DFT results

## Fr₂AgF₄ in Cmce, orthorhombic
DFT (r2SCAN) results
field gradient Vzz (Fr): -1.43 ×10²¹ V/m²
field gradient's asymmetry (Fr): 0.01
field gradient Vzz (Ag): -10.5 ×10²¹ V/m²
field gradient's asymmetry (Ag): 0.06